cubic Hg3Te2F2 (space group I213)
functional: r2SCAN meta-GGA
ε_∞ (isotropic average): 7.231
n_avg (long-wavelength limit, mean over directions): 2.689
Δn (n_e − n_o): 0.000